Compound  Space group  Case  Method  Remark  Result
Si2ON2  Cmc21  germanium replacing silicon (GeSi)  DD-RSH-CAM  this charge state isn't settled  distance from the Ge atom to its nearest neighbour, N (charge -4) 1.97 Å; displacement of the Ge atom from the lattice site (charge -4) 1.47 Å
freestanding (111)-oriented HfO2 thin film 5 cation layers thick, cut from the ferroelectric orthorhombic Pca2_1 phase  -  polar axis [001], positive face: F⁻ added, negative face: O → F, 1 each per 45 Å²  r2SCAN+rVV10  not checked against measurements  mean bond length of F bound to 1 cation (at the polarization's positive face) 1.94 Å; mean Bader charge of F bound to 1 cation (at the polarization's positive face) -0.73 e; mean bond length of O bound to 2 cations (at the polarization's positive face) 1.98 Å; mean Bader charge of O bound to 2 cations (at the polarization's positive face) -1.25 e; mean bond length of O bound to 3 cations (at the polarization's positive face) 2.15 Å; mean Bader charge of O bound to 3 cations (at the polarization's positive face) -1.33 e
α-cristobalite SiO2(101) surface with 4.9 single silanol groups per nm²  -  Zr atom (in Cl3H2HfO3Zr; bonded to 3 O, and to 2 O of the surface) of the adsorbed product of the step Zr-O-H* + HfCl4 → Zr-O-HfCl3* + HCl (earlier: ZrCl4 binds at O-H and loses Cl as HCl, then H2O replaces the grafted group's Cl with OH, releasing HCl (three times)), adsorbed at an areal density of 0.61/nm²  PBEsol ΔSCF on r2SCAN+rVV10 geometries  its lab check passed, but had no case like this; its calibration, in a metal, may not carry over; the product may have lower forms; less sure for a transition metal in a compound  core-level Zr 3d5/2 binding energy (from the vacuum level of the adsorbate-free surface, calibrated to one measured line) 188.10 eV
BN  F-43m  Mo on B's site, charge +1, 2 unpaired electrons  DFT-r2SCAN  -  displacement of Mo from the lattice site 0.00 Å
C  Fd-3m  Ge on C's site next to N on C's site, charge -1, atom: N with 2 C at 1.38 Å and 1 Ge at 1.71 Å, part of the defect  PBEsol ΔSCF on r2SCAN geometries  such values missed their lab check  core-level N 1s binding-energy shift (relative to N on C's site at charge +1) -6.43 eV
Σ13 (320)[001] symmetric tilt grain boundary in CsCl-type RhAl  -  -  DFT-r2SCAN  -  radius of the largest interstitial hole, to the nearest nucleus 2.19 Å
reaction TiCl4* + SiH3* → TiCl3* + SiH3Cl* on Si-terminated C49-TiSi2(021) (axes a < c < b)  -  -  harmonic transition-state theory on r2SCAN+rVV10//rev-vdW-DF2  the same calculation in rev-vdW-DF2 missed its lab check on barriers; the surface itself rearranges; DFT didn't follow the whole path  log10 of the backward rate constant in s⁻¹ (300 °C, per site at unit coverages) 4.9
Ga-substituted wurtzite AlN (50% cation-site substitution)  -  zero stress, one Al24Ga24N48 special quasirandom structure (SQS)  r2SCAN+rVV10  -  mean Born effective charge of Al (perpendicular to c) 2.57 e; mean Born effective charge of Al (along c) 2.71 e; mean Born effective charge of Ga (perpendicular to c) 2.58 e; mean Born effective charge of Ga (along c) 2.71 e; mean Born effective charge of N (perpendicular to c) -2.57 e; mean Born effective charge of N (along c) -2.71 e
freestanding (001)-oriented tetragonal Hf0.5Zr0.5O2 (P42/nmc) thin film with a thickness of 2 cation layers  -  indices w.r.t. 3.6×3.6×5.2 Å cell, alt. Hf/Zr planes, clean, symmetry locked  r2SCAN+rVV10  not checked against measurements; keeps its phase only while its symmetry is held  surface energy (mean of both faces) 1.56 J/m²; energy relative to the bulk monoclinic (P21/c) phase 1346.8 meV per cation; magnitude of the difference between its faces' vacuum levels 0.00 eV
GaAs  -  carbon replacing arsenic (CAs), charge -1, Td symmetry, local vibrational mode: the only one, 3-fold degenerate  PBEsol at r2SCAN's lattice  -  harmonic wavenumber (64-site cell, one k-point) 557 cm-1
N-adsorbed RuAl(110) (θ = 8.0 N/nm², initially adsorbate-free surface)  -  reaction 1/2 N2(g) → N(surface), cell area 1.00 nm²  RPBE//r2SCAN+rVV10  r2SCAN+rVV10 missed its lab check; r2SCAN+rVV10's magnetism here may be an artefact; this coverage is unstable against its neighbours, or a lower structure was missed  mean reaction energy (from zero up to this coverage) 0.10 eV; mean reaction energy (from 4.0 per nm² up to this coverage) 0.55 eV
C dopant on the N sublattice at the (10-10)-plane 180° domain wall in wurtzite AlN  -  IDB* zigzag wall, q = -1, 93 Å² of wall per defect  r2SCAN+rVV10  -  shortest bond of C (at its best place at the wall) 1.87 Å; Bader charge of C (at its best place at the wall) -3.10 e; shortest bond of C (in its preferred domain) 1.88 Å; Bader charge of C (in its preferred domain) -3.09 e
the gas-phase ligand exchange Si(CH3)4 + SiH2Cl2 → SiCl(CH3)3 + SiH2ClCH3  -  -  PW6B95-D3(BJ)//ωB97X-D3(BJ)  not checked against measurements  activation enthalpy at 298 K (from separated reactants, singlet path) 210.0 kJ/mol
La,F-codoped polar orthorhombic ZrO2 (Pca2₁) with La on 3.12% of cation sites and F on 1.56% of anion sites  -  zero stress, one Zr31LaO63F special quasirandom structure (SQS)  r2SCAN+rVV10  -  mean Bader charge of La 2.17 e; mean Bader charge of Zr 2.69 e; mean Bader charge of O -1.35 e; mean Bader charge of F -0.81 e
W on In's site with added H near the interface of amorphous HfO2 on amorphous In3GaZn2O8  -  6.6 Å into the amorphous In3GaZn2O8 from interface 1  DFT-r2SCAN  one site in one model; not checked against measurements  passivation reaction energy (negative if exothermic) exchanging atoms with H2 molecules (Fermi level at mid-gap of amorphous In3GaZn2O8) -1.12 eV
low-density amorphous InGaZnO4 (4.75 g/cm³)  -  O atom (bonded to 2 In, 1 Ga and 1 Zn; 3.53 Å from the defect) at an O vacancy (charge +2; the missing O was bonded to 3 In and 1 Ga; nearest metals In at 2.4 Å, In at 2.6 Å, Ga at 2.7 Å, In at 3.0 Å and Zn at 3.6 Å)  HSE06 on r2SCAN geometries  such values missed their lab check; a learned potential made the glass; the structure isn't a minimum in HSE06; includes a lasting rearrangement of the glass  quadrupole coupling C_Q of ¹⁷O 1.78 MHz
amorphous In-Ga-Zn oxide (In:Ga:Zn = 5:1:6)  -  O atom (neighbours Zn at 2.00 Å (which has 5 O), Zn at 2.00 Å (4 O), Zn at 2.07 Å (4 O), In at 2.12 Å (3 O); 4.07 Å from the defect) at an O vacancy holding one H (charge 0; as H on metal; the missing O was bonded to 2 In and 2 Zn; nearest metals Zn at 1.9 Å, Zn at 2.1 Å, In at 2.1 Å, In at 2.3 Å and In at 3.7 Å)  LAK on r2SCAN geometries  a learned potential made the glass; this form is never the stable one in HSE06  net s spin on the atom (in its PAW sphere) 0.003 electrons; net p spin on the atom (in its PAW sphere) 0.072 electrons
Rh  Fm-3m  isolated [100] nanowire with a diameter of 0.43 nm, made, 4 atoms/cell, 300 K, I ∥ wire axis  PBEsol on rescaled r2SCAN geometries  not checked against measurements  ballistic conductance (Fermi level shifted by -0.2 eV) 3.56 G₀; ballistic conductance (Fermi level shifted by -0.1 eV) 2.75 G₀; ballistic conductance (Fermi level shifted by +0.1 eV) 3.58 G₀; ballistic conductance (Fermi level shifted by +0.2 eV) 2.68 G₀
molybdenite (MoS2)  P63/mmc  magnesium replacing molybdenum (MgMo)  DD-RSH-CAM  the carriers may be the host's own; a further charge may be stable  lowest stable charge -2 e
an isolated pair of neutral B and Mn atoms  -  lowest electronic state found, spin-unrestricted  scalar-relativistic r2SCAN  -  net number of unpaired spins (0.35 Å apart) 0.00; net number of unpaired spins (0.4 Å apart) 0.00; net number of unpaired spins (0.45 Å apart) 0.00; net number of unpaired spins (0.5 Å apart) 0.00; net number of unpaired spins (0.6 Å apart) 2; net number of unpaired spins (0.7 Å apart) 2
gaseous Mo(C4H6)⁺  -  quartet, cation of: (butadiene)molybdenum  ωB97X-D3(BJ)  -  shortest Mo-C distance (center to ligand) 2.151 Å; longest Mo-C distance (center to ligand) 2.223 Å
one Pt atom on substrate-free monolayer 1H-MoS2 with one vacant Mo site  -  landing site, 80 atoms in the sheet supercell  HSE06+rVV10 on r2SCAN+rVV10 geometries  -  highest filled level relative to the vacuum (on the atom's side) -5.68 eV; lowest empty level relative to the vacuum (on the atom's side) -4.83 eV
atomic H adsorbed on GaN(10-10), with one OH on each top Ga and one H on each top N  -  areal density of adsorbates: 1.01 nm⁻²  RPBE-D3//r2SCAN+rVV10  not checked against measurements; a self-trapped state could be lower; the gap nearly closes, so it's sensitive to the cell and method  adsorption energy (negative if bound) -0.78 eV; adsorption energy (against half a free H2 molecule) 1.51 eV
hydrogenated amorphous silicon carbonitride (a-SiCN:H, 21 at.% H, Si46N32C26H28 cell)  -  one H2 molecule, site: one cell's bottleneck, ring: 9 Si, 4 C, 5 N, center to nearest atom of undisturbed glass: 1.55 Å, shortest contact: H–H 1.71 Å  transition-state theory on r2SCAN+rVV10  not checked against measurements; the glass is a bond-switching model; for the intact gas, which may also react with the glass; uncertain by an order of magnitude or more; a real film may be far more permeable  log10 of the permeability in mol/(m s Pa) (that cell's, dilute gas, 25 °C) -29.6; log10 of the permeability in mol/(m s Pa) (that cell's, dilute gas, 200 °C) -23.6; log10 of the permeability in mol/(m s Pa) (that cell's, dilute gas, 400 °C) -20.5
a free-standing (001) film of 6 cation layers cut from polar orthorhombic (Pca21) ZrO2  -  polar axis c, at -1.5% biaxial strain, with 1 × (OH⁻ added on the positive face and H⁺ added on the negative face) per 26 Å² cell  r2SCAN+rVV10  not checked against measurements  surface energy (mean of both faces, relative to the equally strained crystal and free H2O at 0 K) 1.43 J/m²; energy relative to the bulk monoclinic (P21/c) phase without strain and free H2O at 0 K 441.5 meV per cation; energy of the equally strained crystal that it was cut from relative to the bulk monoclinic (P21/c) phase without strain 57.5 meV per cation
CH2NH2* dissociation into CH2* and NH2* on the N/Ti-terminated TiN(100) surface  -  -  harmonic transition-state theory on r2SCAN+rVV10//rev-vdW-DF2  the same calculation in rev-vdW-DF2 missed its lab check on barriers  log10 of the forward rate constant in s⁻¹ (200 °C) 0.1; log10 of the forward rate constant in s⁻¹ (300 °C) 2.5; log10 of the forward rate constant in s⁻¹ (400 °C) 4.3; log10 of the backward rate constant in s⁻¹ (300 °C, per site at unit coverages) 7.2
zb-AlN:Sc with Sc on 58.3% of cation sites  -  zero stress, one Sc28Al20N48 special quasirandom structure (SQS)  DFT-r2SCAN  the same calculation in HSE06 missed its lab check  theoretical band gap (counting any defect levels) 2.99 eV
first intermediate in the aqueous cleavage of the Y-O bond of YCl2(H2O)-OY(OH)2(H2O) (a cluster model of Y2O3) by H2O2 (keeping its O-O bond)  -  3 further explicit waters, etchant at 1 mol/L, a path on which the metal first binds the new group; at this point: with the bond whole and a new group other than water on the metal  ωB97M-V/SMD//B3LYP-D4  -  Y-O Wiberg bond order (bond to the leaving group) 0.45; intrinsic atomic orbital charge on the central Y 1.22 e; intrinsic atomic orbital charge on the leaving O -0.83 e
H-terminated Si(100)-(2×1), one H per surface dimer atom  -  reaction Si-H* + RuCpEt(CO)2 → Si-RuEt(CO)2* + CpH (RuCpEt(CO)2 = dicarbonyl(cyclopentadienyl)(ethyl)ruthenium), supercell area of 1.18 nm²  rev-vdW-DF2//r2SCAN+rVV10  not checked against measurements  reaction energy (from the separated reactants to the adsorbed products) 0.58 eV; reaction energy (from the separated reactants to the separated products) 1.20 eV; desorption energy of the gaseous product 0.62 eV
clean Ag(111)  -  ordered monolayer of the thiol C8H18S (R-SH → RS* + ½ H2, R = octyl), surface density 4.63 molecules per nm², 1 in each cell  BEEF-vdW on rev-vdW-DF2 geometries  this kind of calculation missed its lab check; without the metal adatoms that real thiolates bind; such changes were mostly too negative  change in work function on coating -0.35 eV
F_O in free-standing monolayer SnO  -  -  rev-vdW-DF2  such values missed their lab check  transition level above valence band (-1/-2) 3.69 eV; transition level below conduction band (-1/-2) -0.65 eV; transition level relative to the vacuum level (-1/-2) -1.89 eV
isolated Al adatom on clean, distorted cubic TaN(100)  -  adsorption only, no surface reaction  RPBE  the same calculation in r2SCAN+rVV10 missed its lab check; a soft, vacancy-free slab, unlike the real crystal  binding energy against the free atom (positive if bound) 2.62 eV